DFT-LDA predicts that In4AsN2Sb [No. 25] has an enthalpy of formation of 0.0 eV per atom.
PBE+D3(BJ) predicts that HfSn3S4Se4 [Pm] has an enthalpy of formation of -0.7 eV per atom.
GGA-PBE predicts that Cu3Au-type Au3Li (remark: doubtful: it includes the strain energy of another functional's geometry) has an enthalpy of formation of -0.4 eV per atom.
SevenNet-l3i5 (machine-learned potential) gives Ti2Co2NiSi4 [P3m1] an enthalpy of formation of -0.4 eV per atom.
DFT-LDA gives wolframite-type TaScO4 an enthalpy of formation of -3.6 eV per atom.
PBE+D3(BJ) gives a sheet of V2O2ClBr [Pmm2] (1 layer) an enthalpy of formation of -1.7 eV per atom.
SevenNet-l3i5+D3(BJ) (machine-learned potential) predicts that HfO2 [No. 137] has an enthalpy of formation of -3.6 eV per atom. Measurements on HfO2 (phase not stated) find a formation enthalpy of -271 kcal/mol (298 K).
GGA-PBEsol predicts that Al2ScYO6 [No. 44] has an enthalpy of formation of -3.3 eV per atom.
AM05 gives Ti2LaKO6 [No. 121] an enthalpy of formation of -3.2 eV per atom.
GGA-PBEsol predicts that Ge2Sb2Se5 [No. 8] (remark: doubtful: it includes the strain energy of another functional's geometry) has an enthalpy of formation of -0.2 eV per atom.
PBE+D3(BJ) predicts that SnTiSe4 [No. 10] has an enthalpy of formation of -0.7 eV per atom.
GGA-PBEsol gives V3TiO8 [No. 12] an enthalpy of formation of -2.6 eV per atom.
GGA-PBEsol gives Ca2Ge2Se3Te3 [No. 8] an enthalpy of formation of -0.7 eV per atom.
PET-MAD-S 1.6+D3(BJ) (machine-learned potential) gives As2S3 [No. 62] an enthalpy of formation of -0.2 eV per atom. As measured, As2S3 (orpiment, P21/c) has a formation enthalpy of -22.156 kcal/mol, or -0.19216 eV/atom (298 K).
GGA-PBEsol gives orthorhombic NiSi [No. 62] an enthalpy of formation of -0.6 eV per atom. Experimentally, it has a formation enthalpy of -85.3 kJ/mol (298 K).
DFT-LDA predicts that SnZr2GeO8 [No. 121] has an enthalpy of formation of -2.8 eV per atom.
optB88-vdW predicts that Mo2W2STe7 [No. 6] (remark: doubtful: it includes the strain energy of another functional's geometry) has an enthalpy of formation of -0.2 eV per atom.
SevenNet-l3i5 (machine-learned potential) gives Cd8Rb2As5P [No. 6] an enthalpy of formation of -0.2 eV per atom.
r²SCAN gives Cd2Al2Mg3 [No. 8] (remark: doubtful: it includes the strain energy of another functional's geometry) an enthalpy of formation of 0.0 eV per atom.
r²SCAN predicts that TiWO4 [No. 51] (remark: doubtful: it includes the strain energy of another functional's geometry) has an enthalpy of formation of -2.6 eV per atom.
GGA-PBE predicts that Ni4Mn4Co4CuFe3 [No. 107] has an enthalpy of formation of 0.0 eV per atom.
GGA-PBEsol predicts that Al5P4Sb [Imm2] (remark: doubtful: it includes the strain energy of another functional's geometry) has an enthalpy of formation of -0.5 eV per atom.
r2SCAN+D3(BJ) gives SnZr2HfS8 [No. 8] an enthalpy of formation of -1.5 eV per atom.
r²SCAN gives GeC2Si3N8 [No. 6] (remark: doubtful) an enthalpy of formation of -0.3 eV per atom.